Simulation summary

WTiO₄ (space group P2/m) was studied in r²SCAN+U, where its enthalpy of formation equals -2.6 eV atom⁻¹.
Within DFT (r2SCAN), TiV2ZnC2 (space group R-3m) is found to have an enthalpy of formation of -0.6 eV atom⁻¹.
Within hybrid DFT (HSE06), ordered ReSe₁.₅S₀.₅ (space group P-1) is found to have an enthalpy of formation of -0.5 eV atom⁻¹.
Na₂La₂AgB₃O₉ (space group Ima2) was studied in DFT (r2SCAN), where its enthalpy of formation equals -2.7 eV atom⁻¹.
Within DFT-PBEsol, CrMo₄As₄ (space group I4/m) is found to have an enthalpy of formation of -0.3 eV atom⁻¹.
Hf4Ta2TlB8Bi (space group C2/c) was studied in DFT (r2SCAN), where its enthalpy of formation equals -0.8 eV atom⁻¹.
RuZr₃₅ (space group P-6m2) was studied in DFT (r2SCAN), where its enthalpy of formation equals 0.0 eV atom⁻¹.
Ni2GeO4 (space group Imma) was studied in r²SCAN+U, where its enthalpy of formation equals -1.6 eV atom⁻¹.
Within DFT (r2SCAN), Ni₅Sc₃B₂ (space group P4/mbm) is found to have an enthalpy of formation of -0.5 eV atom⁻¹.
Within DFT-PBEsol, Ti₅CN₃ (space group R3) is found to have an enthalpy of formation of -1.6 eV atom⁻¹.
Nb6O (space group C2/m) was studied in DFT-PBEsol, where its enthalpy of formation equals -0.6 eV atom⁻¹.
U₈PtSr₇Ba₁₆O₄₈ (space group I4/m) was studied in DFT (r2SCAN), where its enthalpy of formation equals -3.2 eV atom⁻¹.
MoLaN₃ (space group R-3c) was studied in DFT (r2SCAN), where its enthalpy of formation equals -1.0 eV atom⁻¹.
Within DFT (r2SCAN), Ni₁₁Ge₃Si₃ (space group P-62m) is found to have an enthalpy of formation of -0.4 eV atom⁻¹.
Lu₂P₃N₇ (space group P-42₁m) was studied in HSEsol, where its enthalpy of formation equals -1.3 eV atom⁻¹.
Within HSE06+D3, W₄Sb₃As₃Se₈ (space group P3) (NSP calculation) is found to have an enthalpy of formation of -0.3 eV atom⁻¹.